DFT results

Task: estimate the SevenNet-l3i5 (machine-learned potential) result for CPbY$_{2}$ [P6$_{3}$/mmc, #194] (in the Y$_{2}$SnC lattice).
Answer: Hill-averaged shear modulus G$_{H}$ 43.90 GPa, VRH Young's modulus 112.9 GPa, second-order elastic constant C$_{11}$ 143.6 GPa, second-order elastic constant C$_{12}$ 64.27 GPa, second-order elastic constant C$_{13}$ 54.78 GPa and second-order elastic constant C$_{33}$ 155.2 GPa

Task: estimate the PET-MAD-S 1.6 (machine-learned potential) result for Ba$_{2}$Sr$_{2}$Zn [I4/mmm, #139].
Answer: Hill-averaged shear modulus G$_{H}$ 9.25 GPa, VRH Young's modulus 22.89 GPa, second-order elastic constant C$_{11}$ 31.76 GPa, second-order elastic constant C$_{12}$ 3.56 GPa, second-order elastic constant C$_{13}$ 9.49 GPa and second-order elastic constant C$_{33}$ 22.54 GPa